{"compound": "reaction Mo((CH3)3CN)2(N(CH3)2)2* → Mo((CH3)3CN)(N(CH3)2)2* + (CH3)3CN* on Mo/Si-terminated tetragonal MoSi2(110)", "method": "rev-vdW-DF2", "Mo-N distance in the transition state (breaking bond) [Å]": 2.98, "magnitude of the transition state's imaginary frequency (rigid slab) [cm-1]": 61, "net Bader charge on the adsorbate in the transition state [e]": -1.16, "zero-point correction to the forward barrier [eV]": -0.02}